Calculated properties

thermal W ALD on W(110) with WCl6 as precursor and AlH3(N(CH3)3) as co-reactant, doses: 10 Pa for 2 s then 100 Pa for 10 s, with 5 s purges by a mean-field microkinetic model on rev-vdW-DF2 (worse than guessing on published processes) (remark: this model missed its lab check; some by-products' volatility is assumed; saturation is unsure, as dense layers rebuild the surface; no growth of W, with solid AlN favoured; that may be false, as this functional puts deposition too far uphill; the co-reactant alone keeps depositing its own metal) → net W growth per cycle (100 °C) 0.00 atoms/nm²